First-principles data

[DFT (LDA)] MnCdTe₂ (P3̄m1, No. 164), [0001] axis strained uniaxially by -1%: net spin moment = 1.06 μ_B/atom
[PBE+D3(BJ)] In4Se3S (P3m1): cell volume per atom = 28.4 Å³ per atom
[PBE+U] FeCuLa₄O₈ (Cmmm, No. 65): net spin moment = 0.34 μ_B/atom
[DFT (PBEsol)] MgZn3O4 (Pmm2), at 10 GPa: cell length a = 3.174 Å, length of lattice vector b = 6.322 Å, c lattice constant = 4.434 Å, D_calc = 5.308 g/cm³, mean nearest-neighbour (NN) spacing = 1.929 Å, smallest first-neighbour distance of magnesium = 1.917 Å
[WC] MnSe (I4̄m2, No. 119): net spin moment = 0.00 μ_B/atom
[DFT (PBE)] wurtzite GaN (P63mc): B_0 = 170 GPa; vs lab value: bulk modulus 210 GPa (hexagonal, Voigt average of measured single-crystal stiffnesses)
[DFT (PBE)] rock-salt YN: B_0 = 160 GPa
[DFT (r2SCAN)] Au₃Sb (Pmm2, No. 25) (remark: doubtful: it includes the strain energy of another functional's geometry): enthalpy of formation = 0.13 eV atom⁻¹